Calculated properties

Compound & Symmetry & Case & Method & Result \\
\hline
Cu₂CdGeSeTe₃ & Cm & (001)-plane biaxial strain: -0.75% & DFT-PBEsol & calculated band gap 0.00 eV \\
CaRhP & I4₁md & - & DFT-r2SCAN & resistivity at 300 K 67.0 μΩ cm \\
NaAlNH & P63mc & - & MN15-L & mean electron mass 0.34 electron masses \\
W₃VSi₂C₆ & P3m1 & P = 5 GPa & r2SCAN+SOC & density of states within about 0.4 eV of the Fermi level 0.451 states/eV per atom \\